DFT results

tetragonal Cs₂TaNbN₄(112) surface (I-4) by r2SCAN (remark: may be polar) → specific surface energy 1.42 J m-2
orthorhombic Mg₂HfSn₂Se₈(100) surface (P2₁2₁2₁) by r2SCAN+rVV10 → specific surface energy 0.35 J m-2
cubic boron nitride(331) surface by r2SCAN+D4 (remark: may be polar) → specific surface energy 4.30 J m-2
Ta6FeIr (Pm-3), (111) surface by r2SCAN → specific surface energy 2.85 J m-2
hexagonal HfTiCu(10-12) surface (P6₃/mmc) by r2SCAN → specific surface energy 1.81 J m-2
monoclinic FrScTe₂(11-1) surface (C2/c) by r2SCAN → specific surface energy 0.27 J m-2
hexagonal ZrPd₃(20-21) surface (P6₃/mmc) by r2SCAN → specific surface energy 1.92 J m-2
monoclinic Au₅Zn(20-1) surface (C2/m) by LDA → specific surface energy 1.15 J m-2